{"compound": "MgCd₂ZnS₄", "space_group": "R3m, No. 160", "method": "SevenNet-l3i5+D3(BJ) (machine-learned potential)", "bulk modulus B [GPa]": 62}
{"compound": "PdBiAs", "space_group": "P2₁3, No. 198", "method": "DFT-PBEsol", "bulk modulus B [GPa]": 103}
{"compound": "Nb₄GeC₂Sb", "space_group": "P6̄m2, No. 187", "method": "DFT-PBEsol", "bulk modulus B [GPa]": 195}
{"compound": "TaNbW₂", "space_group": "F4̄3m, No. 216", "method": "DFT-HSE06", "bulk modulus B [GPa]": 259}
{"compound": "Ba₃La₃As₂PSe₃", "space_group": "Cm, No. 8", "method": "DFT-HSE06", "bulk modulus B [GPa]": 51}
{"compound": "RhPt₈Pd₂", "space_group": "C2/m, No. 12", "method": "DFT-PBEsol", "bulk modulus B [GPa]": 274}
{"compound": "CoCu₂", "space_group": "P2/m, No. 10", "method": "DFT-PBEsol", "bulk modulus B [GPa]": 186}
{"compound": "ZrPt4S5Se5", "space_group": "Cm", "method": "rVV10", "bulk modulus B [GPa]": 44}